DFT results

## Cu2BeSiTe4 (I-42m)
r²SCAN results
net spin moment: 0.00 μB/atom

## indium vanadium oxide In2V2O7 (C2/m)
r2SCANh results
net spin moment: 0.18 μB/atom

## K-Mg-Sn compound KMg5Sn2 (Immm)
r²SCAN results
net spin moment: 0.00 μB/atom

## Nd-Rh-In compound Nd2Rh4In3 (Cmce)
r²SCAN results
remark: 4f moments left out
net spin moment: 0.00 μB/atom

## lead copper oxide PbCu3O6 (C2/m)
r²SCAN results
remark: the magnetic order is undecided
net spin moment: 0.00 μB/atom

## La-Sc-Rh compound LaSc5Rh4 (P4/mmm)
r2SCAN+rVV10 results
net spin moment: 0.00 μB/atom

## fergusonite YNbO4 (C2/c)
r²SCAN results
net spin moment: 0.00 μB/atom

## BaSrNiWO6 (F-43m)
r2SCAN+U+rVV10 results
net spin moment: 0.00 μB/atom

## brownmillerite-type Sr2In2O5
r2SCANh results
net spin moment: 0.00 μB/atom

## Bi7CrSi8O28 (P1)
r²SCAN results
remark: the magnetic order is undecided
net spin moment: 0.07 μB/atom

## cesium chromium molybdenum oxide Cs24Cr7MoO28 (P1)
r2SCAN+U results
net spin moment: 0.00 μB/atom

## BaFeF4 (Cmc21)
r²SCAN results
net spin moment: 0.00 μB/atom

## barium hafnium tin oxide Ba16HfSn7O32 (C2/m)
r2SCANh results
net spin moment: 0.00 μB/atom

## strontium lanthanum hydride SrLaH5 (I4_1md)
r²SCAN results
net spin moment: 0.00 μB/atom

## CuTi7(CO3)16 (P-1)
r²SCAN results
remark: the magnetic order is undecided
net spin moment: 0.04 μB/atom

## Li-Sr-Ca compound LiSrCa2 (P4mm)
r²SCAN results
net spin moment: 0.00 μB/atom

## cesium tin sulfide Cs2SnS3 (C2/m)
r2SCAN+rVV10 results
net spin moment: 0.00 μB/atom

## zinc tantalum oxide Zn2Ta2O7 (C2/m)
HSE06 results
net spin moment: 0.00 μB/atom

## gallium aluminum chromium nitride Ga7Al24CrN32 (Cm)
r²SCAN results
remark: the magnetic order is undecided
net spin moment: 0.05 μB/atom

## Ca4Sb2S (I-42d)
r2SCAN+rVV10 results
net spin moment: 0.00 μB/atom

## yttrium copper germanide YCu4Ge2 (P4_2/mnm)
r²SCAN results
net spin moment: 0.00 μB/atom

## mercury cadmium rhenium telluride Hg3Cd8ReTe12 (P1)
r2SCAN+rVV10 results
net spin moment: 0.12 μB/atom

## antiperovskite Eu3SnO
r²SCAN results
net spin moment: 4.20 μB/atom

## Mg8Tl (I4/mmm)
r²SCAN results
net spin moment: 0.00 μB/atom

## In3AsS3 (Cm)
r²SCAN results
net spin moment: 0.00 μB/atom

## NaCaLuF6 (P3)
HSEsol results
net spin moment: 0.00 μB/atom

## MgGe2O5 (P-1)
r2SCAN+rVV10 results
net spin moment: 0.00 μB/atom

## terbium nickel germanide TbNiGe2 (Cmcm)
revTPSS results
remark: 4f moments left out
net spin moment: 0.00 μB/atom

## scandium zirconium oxide Sc3ZrO6 (P2_1/m)
r2SCAN+rVV10 results
net spin moment: 0.00 μB/atom

## Li-Ni-Ga compound LiNi3Ga (Pnma)
r²SCAN results
remark: the magnetic order is undecided
net spin moment: 0.05 μB/atom

## copper magnesium indium fluoride CuMg7In8F40 (P-1)
r²SCAN results
remark: the magnetic order is undecided
net spin moment: 0.02 μB/atom

## silver cadmium indium sulfide AgCd2InS4 (I-42m)
r2SCAN+rVV10 results
net spin moment: 0.00 μB/atom